Simulation summary

With DFT-PBEsol, we obtain for Mn₅Co₃ (space group Im3̄m) (remark: doubtful) a density of 8.403 g/cm³, a mean distance to the nearest neighbour of 2.438 Å, a lattice constant a of 5.630 Å and a mean distance from the Mn site to its 8 nearest neighbours of 2.438 Å.
With PBE+D3(BJ), we obtain for Pt₃S₂Se₄ (space group C2/m) (C2/m ordering, 44% unlike pairs) a density of 9.335 g/cm³, a mean distance to the nearest neighbour of 2.454 Å, a lattice constant a of 11.54 Å, a lattice constant b of 3.708 Å, a lattice constant c of 8.036 Å and a β of the conventional cell of 93.41 °.